Calculated properties

compound	symmetry	case	theory	remark	substitutional energy [eV]
Sr₂PtZn₇	C222	point defect Au_Zn (site 4 of 5), 1 in 21	hybrid DFT (HSE06)	doubtful	-0.86
rock-salt scandium nitride	Fm3̄m	point defect Pb_Sc, 1 in 16	SevenNet-l3i5 (machine-learned potential)	-	6.71
PdZn₈	I4/mmm	point defect Ag_Zn (next to 2 Pd and 10 Zn), 1 in 24	r²SCAN+D3(BJ)-ATM	-	-0.08
barium disilicide (BaSi₂)	P6/mmm	point defect Fe_Si, 1 in 24	PET-OMat-S (machine-learned potential)	-	0.25
thortveitite-type scandium pyrogermanate	-	point defect Sn_Sc, 1 in 6	SOGGA11	doubtful: it includes the strain energy of another functional's geometry	6.47
Ba2LaTaO6	R-3	Y substituting for Ba, 1 in 8	DFT (r2SCAN)	-	1.34
Sr₂AuGa₄Ge₃	P4̄m2	point defect Hg_Au, 1 in 4	DFT-PBEsol	-	0.54
Zr2NbMo3N6	P312	Hf substituting for Zr (site 1 of 2), 1 in 6	DFT (r2SCAN)	doubtful: two programs disagree under PBEsol	-0.17